First-principles data

compound & symmetry & system & functional & remark & result \\
\hline
W on Ga's site near the interface of amorphous SiO2 on β-Ga2O3(-201) & - & interface 1, 2.6 Å deep in β-Ga$_{2}$O$_{3}$ & r²SCAN & one site in one model & (+3/+2) charge transition level above the VBM of β-Ga$_{2}$O$_{3}$ 1.05 eV; (+2/+1) charge transition level above the VBM of β-Ga$_{2}$O$_{3}$ 2.30 eV \\
alpha-cristobalite SiO$_{2}$ (101) surface carrying 4.9 × 10¹⁴ single silanols/cm² & - & band of the symmetric C-H stretch of CH3 bonded to Al (2 modes per cell) at the reacting site after the step Hf-O-H* + AlMe3 → Hf-O-AlMe2* + CH4 (earlier: HfCl4 binds at O-H and loses Cl as HCl, then H2O replaces the grafted group's Cl with OH, releasing HCl (three times)), cell covering 1.6 square nanometres & r2SCAN+rVV10 & such values missed their lab check in r2SCAN+rVV10; the product may have lower forms & lowest harmonic normal-mode frequency within the band 2980 cm^-1; position of the band's highest-lying mode in the harmonic approximation 2995 cm^-1; ω$_{harm}$ for an E-field along the surface normal 2993 cm^-1; ω$_{harm}$ (E ∥ surface) 2982 cm^-1 \\
polar o-Hf$_{0.75}$Zr$_{0.25}$O$_{2}$ with 6.25% of the cations replaced by Ba and 3.12% of the O sites left vacant as compensation & - & 0 GPa, one Hf$_{23}$Zr$_{7}$Ba$_{2}$O$_{62}$ quasirandom supercell, spatially uniform +P to −P switching, cross-plane oxygen motion through Pbcm & PBEsol & the same calculation in r2SCAN+rVV10 missed its lab check; real films switch at far lower fields & intrinsic switching field from the maximum slope of the energy path, forward 17.3 MV/cm; backward-switching intrinsic E$_{c}$, from the steepest gradient of the energy–polarization path 17.2 MV/cm \\
bare Rh(111) & - & ordered monolayer of the alkyne C14H26 (R-C≡CH → RCC* + ½ H2, R = dodecyl) & BEEF-vdW on rev-vdW-DF2 geometries & this kind of calculation missed its lab check & grafting density giving the lowest per-molecule energy (of 4.02, 4.6 and 5.36) 5.36 molecules/nm² \\
RhAl & Pm$\bar{3}$m & magnesium substitutional on rhodium (Mg$_\text{Rh}$), chemical potentials bounded by the elemental phases or spontaneous vacancy formation, competing compounds not considered & r²SCAN & not checked against measurements & Mg impurity formation energy in the Rh-rich limit, referenced to bulk Mg 2.70 eV; Mg impurity formation energy in the Al-rich limit, referenced to bulk Mg 0.91 eV \\
amorphous oxide with a metal composition of In:Ga:Zn = 1:1:4 & - & O atom (bonded to 1 In and 3 Zn; 3.78 Å from the defect) at interstitial H (charge -1; as a hydroxyl; nearest metals Zn at 2.5 Å, Zn at 2.5 Å, Zn at 2.5 Å, Zn at 2.8 Å and Ga at 3.2 Å) & r²SCAN & such values missed their lab check; a learned potential made the glass; it may ionize in a larger cell; metals trap two of the electrons, and in HSE06 such forms are almost never as stable as charge +1 & ¹⁷O quadrupole coupling C_Q (eQV_zz/h) 1.69 MHz; EFG asymmetry parameter η 0.31 \\
HF$_{2}$⁻ attack on Ge(OH)$_{3}$-F in water leading to Ge–F cleavage & - & 3 additional explicit H₂O, etchant at 1 mol L⁻¹, associative reaction path & PBE0-D3(BJ)/SMD//B3LYP-D4 & this method missed its lab check & Gibbs energy of activation at 25 °C taken as the largest increase from the reactants or any preceding minimum 24.0 kJ mol⁻¹; log10 of the Eyring rate constant per bond (s⁻¹) at 25 °C and 1 M etchant 8.6 \\
bixbyite In$_{2}$O$_{3}$ & Ia$\bar{3}$ & gallium substitutional on indium next to an aluminum substitutional on indium (Ga$_\text{In}$–Al$_\text{In}$), charge +1, spin 1/2, on the In site with 6 O at a mean 2.18 Å and the In site with 6 O at a mean 2.19 Å, about C1 symmetry, nucleus: In with 6 O at 2.12 to 2.22 Å, 2.22 Å from the atom with the most spin & HSE06 & the isotropic part lacks core polarization & ¹¹⁵In isotropic hyperfine constant -103 MHz; ¹¹⁵In dipolar hyperfine coupling T (A∥ = A$_{iso}$ + 2T) -2.79 MHz \\